DFT results

Crystal	Symmetry	Case	Functional	Result	measured
Fe2VSi	Fm-3m	(110) surface	r2SCAN	surface formation energy 2.39 J/m^2	-
Ag$_2$La$_4$O	I4/mmm, No. 139	-	r2SCAN	ΔH$_f$ -0.98 eV/atom	-
Tc$_2$VTi	Fm$\bar{3}$m, No. 225	-	r2SCAN	shear modulus μ 100 GPa; modulus of elasticity 264 GPa	-
Sc$_2$Se$_3$O$_{10}$	P2$_1$/c, No. 14	-	HSE06	calculated bandgap 5.68 eV	-
NaH (sodium hydride)	Fm$\bar{3}$m, No. 225	-	HSE06	calculated bandgap 4.87 eV	-
CuAl2-type iron digermanide	-	(112) surface	r2SCAN	surface formation energy 1.17 J/m^2	-
Sc$_2$CsF$_7$	Cmmm, No. 65	-	HSE06	calculated bandgap 7.97 eV	-
NaLaO$_2$ (sodium lanthanum oxide)	R$\bar{3}$m, No. 166	-	HSE06	net magnetic moment μ 0.00 Bohr magnetons per atom	-
Na2Te2	P63/mmc	-	HSE06	HSE06 Young's modulus 22 GPa; shear modulus μ 8.4 GPa; HSE06 bulk modulus 19 GPa; Poisson's ratio ν (polycrystalline) 0.305	-
Pd$_2$YB	P6$_2$22, No. 180	-	the RPA on formation and cohesion (on r2SCAN's orbitals)	formation energy E$_f$ at the RPA level -0.75 eV/atom; E$_{coh}$ (RPA) 5.00 eV/atom	-
Ca3Sn2O7	Cmcm	-	HSE06	calculated bandgap 4.23 eV	-
AgSrF$_4$	I4/mcm, No. 140	-	TASK	calculated E$_g$^dir − E$_g$ (TASK) 0.89 eV	-
Zr$_3$Te$_2$	I4/mmm, No. 139	-	optB86b-vdW	ΔH$_f$ -0.74 eV/atom	-
Ca$_2$H$_3$Br	P$\bar{3}$m1, No. 164	-	diffusion Monte Carlo on cohesion (with LDA's fixed nodes)	diffusion Monte Carlo cohesive energy 3.11 eV/atom	-
Nb5Ge3	I4/mcm	-	r2SCAN	first-step gravimetric H$_2$ capacity 0.15 %	-
Ge$_4$As$_2$Te$_7$	R$\bar{3}$m, No. 166	-	r2SCAN+rVV10	volumetric mass density 6.27 g/cc; energy above the lowest-energy combination of other phases 37 meV/atom; cohesive energy of the solid 3.06 eV/atom	density 6.3 g/cm³ (trigonal, X-ray density)